EAM (force field) run on antifluorite Mg2Pb, -1.5% uniaxial strain parallel to [001] finished: energy relative to the unstrained structure = -0.090 meV per atom, axial stress under uniaxial loading (tensile positive) = 0.058 GPa
DFT-LDA run on CuGaI4 (space group I-4), +2.25% biaxial strain in the (001) plane, other dimensions held (remark: doubtful) finished: CBM effective mass = 0.41 m₀
PET-OMat-S (machine-learned potential) run on HgMnTe2 (space group R3m) (remark: not the ground state) finished: Hill shear modulus = 12.47 GPa, Young's modulus E in the Hill approximation = 33.43 GPa, second-order elastic constant C11 = 56.10 GPa, second-order elastic constant C12 = 27.37 GPa, second-order elastic constant C13 = 22.90 GPa, second-order elastic constant C33 = 56.14 GPa
optB88-vdW run on trigonal ordered AlSe0.75S0.25 (space group P3m1) finished: atomic volume = 25.2 Å³ per atom
SevenNet-0 (machine-learned potential) run on tetragonal perovskite PbTiO3, -0.75% uniaxial strain parallel to [110] finished: energy relative to the unstrained structure = 0.387 meV per atom, axial stress under uniaxial loading (tensile positive) = -1.159 GPa
DFT-LDA run on rhombohedral PbGeBiAs (space group R3m), (10-10) plane strained biaxially by -0.75% finished: atomic volume = 26.9 Å³ per atom
DFT-LDA run on cubic NbMo (space group Pm-3m) finished: near-Fermi-level density of states (DOS, window half-width ≈ 0.2 eV) = 0.564 states/eV per atom, mean Fermi velocity ⟨vF⟩ = 8.682 10⁵ m/s, free-carrier plasma energy averaged over all directions = 8.584 eV, orientationally averaged ρλ figure of merit = 6.149 10⁻¹⁶ Ω m²
PBE+D3(BJ) run on marcasite-type CuSe2 finished: calculated band gap Eg = 0.00 eV; vs measured: CuSe2 (phase not stated): band gap = 0 eV (a metal, no gap)
PET-OMAD-S (machine-learned potential) run on CoAgAl (space group I4mm), +0.8% uniaxial strain along [001] finished: atomic volume = 13.4 Å³ per atom
DFT (PBEsol) run on cubic Cd3GaN (space group Pm-3m) (remark: without LO-TO splitting) finished: ω_max(Γ) = 370 cm^-1
DFT (PBE) run on GeSe, free-standing 2D crystal finished: average nearest-neighbour interatomic distance = 2.513 Å, thickness between the outermost atoms = 2.702 Å, a-axis length = 4.046 Å, Ge-site bond length averaged over the 5 nearest neighbours = 2.796 Å
WC run on orthorhombic HfPtSi4 (space group Amm2), under an applied pressure of 4 GPa finished: near-Fermi-level density of states (DOS, window half-width ≈ 0.2 eV) = 0.474 states/eV per atom
GFN1-xTB (tight binding) run on cubic ordered Sn0.125Si0.875 (space group P-43m), at the lattice parameters of GeSi7 finished: Hill shear modulus = 38.34 GPa, Young's modulus E in the Hill approximation = 102.0 GPa, second-order elastic constant C11 = 138.3 GPa, second-order elastic constant C12 = 80.54 GPa, second-order elastic constant C44 = 46.35 GPa
DFT (PBEsol) run on GaAl4N5 (space group Imm2) finished: formation enthalpy = -1.32 eV atom⁻¹
PET-OMat-S (machine-learned potential) run on orthorhombic RuSbAs (space group Pmn21) finished: bulk modulus = 127 GPa
PET-MAD-S 1.6 (machine-learned potential) run on α-GeTe (space group R3m), +1% uniaxial strain parallel to [11-20] finished: energy relative to the unstrained structure = 0.531 meV per atom, axial stress under uniaxial loading (tensile positive) = 0.601 GPa